Computed values

At the PBE level, Ga$_2$GeSiO$_7$ [No. 8] shows an energy of formation of -1.99 eV/atom.

At the PET-OMat-S (machine-learned potential) level, HgMnSe$_2$ [No. 160] shows an energy of formation of -0.29 eV/atom.

According to MACE-MPA-0+D3(BJ) (machine-learned potential), KLaSn2O6 [P4/mmm] has an energy of formation of -2.39 eV/atom.

At the PET-OMat-S (machine-learned potential) level, MnRhSb$_6$ [No. 12] shows an energy of formation of -0.19 eV/atom.

According to PBE, ordered Zr$_{0.5}$Hf$_{0.5}$MoSi$_2$ [No. 25] has an energy of formation of -0.35 eV/atom.

At the AM05 level, SrCd$_2$S$_3$ [No. 65] shows an energy of formation of -0.92 eV/atom.

According to r2SCAN+SOC, Ge$_2$PbSiN$_4$ [No. 82] (remark: doubtful: it includes the strain energy of another functional's geometry) has an energy of formation of 0.07 eV/atom.

At the PET-OMat-S (machine-learned potential) level, Pb2Sn2S3Te [Pmmm] shows an energy of formation of -0.40 eV/atom.